monoclinic hafnium dioxide [P21/c, no. 14], complex formed by a Sn-on-Hf substitution and a W-on-Hf substitution, charge +1, spin 1/2, about C1 symmetry, nucleus: O with 1 W at 1.93 Å and 2 Hf at 2.17 Å, 1.93 Å from the atom with the most spin / r²SCAN on HSE06 geometries (remark: the sign means little, as η is near 1) / quadrupole coupling eQVzz/h of ¹⁷O 2.51 MHz